[r2SCAN+rVV10] SiMe2(NMe2)2 adsorbed on amorphous Al2O3 with 7.2 F per nm², coverage 0.90 per nm², intact (remark: one small patch, and a learned potential made the glass; the surface is metastable, as it has a lower form): shortest adsorbate–surface N–Al distance = 2.10 angstrom, largest change in Si–N bond distance upon adsorption = 0.098 angstrom, largest change in C–N bond distance upon adsorption = 0.056 angstrom, largest change in Si–C bond distance upon adsorption = -0.022 angstrom